1. In6AlP4As3 (space group Cm), neutral missing indium atom (V(In)) (site 5 of 6), supercell of 42 atoms: SCAN0 (remark: doubtful) total spin magnetic moment of the cell 0.500 μ_B, max. atomic spin moment m_s 0.363 μ_B
2. Ca3Pd2Au (space group P4/mmm): GGA-PBEsol (remark: doubtful) density of states within about 0.2 eV of the Fermi energy 0.410 states/eV per atom